Computed values

LiSrBi (space group Pnma), (100) surface, 16.2 Å film | DFT-r2SCAN | valence band maximum below the vacuum level 3.80 eV
Ni4ZnO5, (001) slab, roughly 7 Å in thickness, a {110} face of the cubic parent, outermost nickel substituted with manganese | DFT-r2SCAN | valence band maximum below the vacuum level 3.88 eV
KBr3 (space group R-3m), (11-20) surface, 10.6 Å film | DFT (LDA) | valence band maximum below the vacuum level 6.35 eV
CsPb2F5 (space group I4/mmm), (100) surface, 7.1 Å film | HSEsol (remark: doubtful: the cell's symmetry or starting geometry may have kept it from a lower structure) | valence band maximum below the vacuum level 5.30 eV